DFT results

* Po2Te in P-3m1, no. 164: r²SCAN cell volume per atom 37.4 A^3/atom